Simulation summary

We ran the study of adsorption in HSE06+D4 (starting from r²SCAN's structures) on the (100) surface plane of Zr15WN16 in Im-3m, #229 and found that its HSE06-D4 Ead of H is -1.01 eV.
When the (100) surface plane of Ba3PtTe2 in Fddd, #70 is calculated with the study of adsorption in HSE06+D4 (starting from r²SCAN's structures), the HSE06-D4 Ead of H is -0.02 eV.
We ran the study of adsorption in HSE06+D4 (starting from r²SCAN's structures) on the (001) surface plane of Zr3Os2Hg2 in I4/mmm, #139 and found that its HSE06-D4 Ead of H is 0.50 eV.
We ran the study of adsorption in HSE06+D4 (starting from r²SCAN's structures) on the (110) surface plane of Sc2BC2 in I4/mmm, #139 and found that its HSE06-D4 Ead of H is -0.75 eV, its HSE06-D4 adsorption energy of CO is -1.61 eV and its HSE06+D4 adsorption energy difference ΔE_H* − ΔE_CO* is 0.87 eV.